crystal & space group & case & functional & quadrupole coupling eQVzz/h of ⁶⁹Ga [MHz] & net spin on the atom (in its Voronoi cell) [electrons] \\
\hline
wurtzite GaN & P63mc & Li on Ga's site next to interstitial F, charge -2, spin 1/2, about Cs symmetry, nucleus: Ga with 4 N at 1.93 to 1.98 Å, 1.93 Å from the atom with the most spin, mean of 2 alike & r²SCAN on HSE06 geometries & 19.8 & -0.008 \\